According to r²SCAN, the (10-10) surface of Be2GaTi3 (space group P-3m1) (3.7 Å film) (remark: doubtful: it includes the strain energy of another functional's geometry) has a surface energy per unit area of 2.37 J m-2.
According to LDA, a nanosheet of ReS₄W has an a of 3.064 Å, a lattice constant b of 5.403 Å, an average nearest-neighbour interatomic distance of 2.367 Å, a thickness between the outermost atoms of 3.287 Å and a Re–neighbour distance averaged over the 6 closest atoms of 2.373 Å.